Computed values

InGaZnO4 (amorphous, low density, 5.24 g/cm³), In atom (bonded to 5 O; 2.55 Å from the defect) at an O vacancy holding two H (charge +2; as one H on metal and a hydroxyl; the missing O was bonded to 2 Ga and 1 Zn; nearest metals Ga at 1.8 Å, Zn at 2.0 Å, Ga at 2.7 Å, Zn at 3.1 Å and Zn at 3.6 Å); LAK on r2SCAN geometries (remark: such values missed their lab check, which had only other elements; a learned potential made the glass); quadrupole coupling C_Q of ¹¹⁵In: 270 MHz